Simulation summary

Formula, System, Functional, Result
TS of the ligand exchange SiF4(g) + SiH3N(CH3)2(g) → SiF3N(CH3)2(g) + SiH3F(g), S = 0 pathway, ωB97X-D3(BJ), imaginary-mode wavenumber (magnitude) 221 cm^-1; sum of Hirshfeld atomic charges Σq over the fragment from reactant 1 -0.18 e
the transition state of the gas-phase ligand exchange MoO2(acac)2 + Si2H6 → MoH(O)2(acac) + CH3C(O)CHC(CH3)OSiH2SiH3, singlet path; acac: acetylacetonate, ωB97X-D3(BJ), imaginary-mode wavenumber (magnitude) 94 cm^-1; d(Mo–Si) of the additional bond between the reactants 3.21 Å; Mayer bond order (MBO) of the additional Mo–Si bond linking the reactants 0.23; sum of Hirshfeld atomic charges Σq over the fragment from reactant 1 0.13 e
the transition state of the gas-phase silylation Cu(iPr-amd) + Si2H6 → Cu(SiH3) + SiH3N(C(CH3)(NCH(CH3)2))(CH(CH3)2), "singlet path; iPr-amd: N,N'-diisopropylacetamidinate", ωB97X-D3(BJ), imaginary-mode wavenumber (magnitude) 138 cm^-1; d(Cu–Si) of the additional bond between the reactants 2.29 Å; Mayer bond order (MBO) of the additional Cu–Si bond linking the reactants 0.59; sum of Hirshfeld atomic charges Σq over the fragment from reactant 1 0.18 e
transition state of the gas-phase ligand exchange WF6 + Al(N(CH3)2)3 → W(N(CH3)2)F5 + Al(N(CH3)2)2F, step 2 of 2 on the singlet surface, ωB97X-D3(BJ), imaginary-mode wavenumber (magnitude) 46 cm^-1; sum of Hirshfeld atomic charges Σq over the fragment from reactant 1 -0.16 e